Computed values

| Crystal | Symmetry | Theory | Result |
|---|---|---|---|
| monoclinic AlNbO4 | - | r²SCAN | self-trapped electron level depth 1.20 eV; stabilization energy due to electron self-trapping 0.38 eV; Nb-centered electron polaron level depth 1.20 eV |
| SnV4O12 | C2 | r²SCAN | self-trapped electron level depth 1.19 eV; stabilization energy due to electron self-trapping 0.46 eV; V-centered electron polaron level depth 1.19 eV |
| CdTiO3 | Pna21 | r²SCAN | self-trapped electron level depth 0.52 eV; stabilization energy due to electron self-trapping 0.14 eV; Ti-centered electron polaron level depth 0.52 eV |
| Li2HfO3 | C2/c | r²SCAN | self-trapped electron level depth 1.75 eV; stabilization energy due to electron self-trapping 0.32 eV |
| Ba3CdTa2O9 | P-3m1 | r²SCAN | self-trapped electron level depth 0.85 eV; stabilization energy due to electron self-trapping 0.24 eV |
| Ba2Hf7O16 | R-3 | r²SCAN | self-trapped electron level depth 1.21 eV; stabilization energy due to electron self-trapping 0.10 eV; Hf-centered electron polaron level depth 1.21 eV |
| Ba2Ta2O7 | Cmcm | r²SCAN | self-trapped electron level depth 0.88 eV; stabilization energy due to electron self-trapping 0.26 eV; electron self-trapping energy at a metal or metalloid site 0.26 eV |
| Tb3GaO6 | Cmc21 | r²SCAN | self-trapped electron level depth 2.11 eV; stabilization energy due to electron self-trapping 0.37 eV |
| Ti(CO3)2 | P21/c | r²SCAN | self-trapped electron level depth 0.84 eV; stabilization energy due to electron self-trapping 0.20 eV; electron self-trapping energy at a metal or metalloid site 0.20 eV |
| BaNb2O6 | Pbam | r²SCAN | self-trapped electron level depth 0.98 eV; stabilization energy due to electron self-trapping 0.20 eV; Nb-centered electron polaron level depth 0.98 eV |
| lanarkite-type Pb2MoO5 | - | r²SCAN | self-trapped electron level depth 1.70 eV; stabilization energy due to electron self-trapping 0.59 eV |
| Lu2MoO6 | C2/c | r²SCAN | self-trapped electron level depth 1.52 eV; stabilization energy due to electron self-trapping 0.66 eV |